With DFT (r2SCAN), we obtain for an O atom (bonded to 2 Ga and 1 Zn at 1.81 to 1.99 Å) (the 3rd highest in coupling of 3 such) in amorphous Ga-Zn oxide (Ga:Zn = 2:1) (defect-free, quenched sample 1) (remark: such values missed their lab check; a learned potential made the glass) an oxygen-17 quadrupolar coupling C_Q of 5.39 MHz and an asymmetry parameter η of the electric field gradient tensor of 0.37.

With LAK on r²SCAN geometries, we obtain for an O atom (bonded to 3 Ga; 3.95 Å from the defect) at an O vacancy (charge 0; the missing O was bonded to 3 Ga; nearest metals Ga at 1.6 Å, Ga at 1.6 Å, Ga at 2.3 Å, Ga at 3.3 Å and Ga at 3.7 Å) in amorphous Ga-Zn-O with Ga:Zn = 5:1 (remark: such values missed their lab check; a learned potential made the glass) an oxygen-17 quadrupolar coupling C_Q of 5.17 MHz.

Calculations on an O atom (bonded to 2 In and 1 Zn; 3.85 Å from the defect) at interstitial H (charge -1; as H on metal; nearest metals Zn at 1.8 Å, In at 1.9 Å, In at 2.8 Å, Zn at 3.1 Å and Ga at 3.3 Å) in a-InGaZnO (In:Ga:Zn = 3:1:2) with HSE06 on r²SCAN geometries (remark: such values missed their lab check; a learned potential made the glass; usually not the lowest form at this charge) yield an oxygen-17 quadrupolar coupling C_Q of 4.35 MHz.

Calculations on an O atom (bonded to 1 In and 2 Ga at 1.86 to 2.19 Å) in low-density a-InGaZnO₄ model with ρ = 5.53 g·cm⁻³ (defect-free, quenched sample 3) with DFT (r2SCAN) (remark: such values missed their lab check; a learned potential made the glass) yield an oxygen-17 quadrupolar coupling C_Q of 5.27 MHz and an asymmetry parameter η of the electric field gradient tensor of 0.40.